{"compound": "SrMg2P2", "space_group": "I4/mmm", "method": "TM", "calculated band gap [eV]": 0.6}
{"compound": "IrNiCu", "space_group": "P3m1", "system": "on the lattice of CoNiCu", "method": "hybrid DFT (HSE06)", "calculated band gap [eV]": 0.0}
{"compound": "Ba2LaNbO6", "space_group": "#12", "system": "uniaxial [010] strain of +2%, laterally clamped", "method": "hybrid DFT (HSE06)", "calculated band gap [eV]": 4.5}
{"compound": "SiSeS", "space_group": "#10", "method": "HSE12s", "calculated band gap [eV]": 1.2}
{"compound": "Cu4Zn2Sn2Se7S", "space_group": "P1", "system": "at 3 GPa", "method": "HSEsol", "calculated band gap [eV]": 0.8}
{"compound": "Si6GeCSn4", "space_group": "#5", "system": "+2.4% biaxial strain parallel to (001)", "method": "HISS", "remark": "doubtful", "calculated band gap [eV]": 0.3}
{"compound": "Hg2MgSTe2", "space_group": "Cm", "method": "HISS+SOC", "calculated band gap [eV]": 1.0}
{"compound": "ordered Mg0.5Zn0.5O", "space_group": "#123", "system": "+3% [110] uniaxial strain", "method": "B3LYP", "calculated band gap [eV]": 3.7, "expt.": "Mg0.5Zn0.5O (alloy): band gap = 4.5 eV (film, metastable solid solution)"}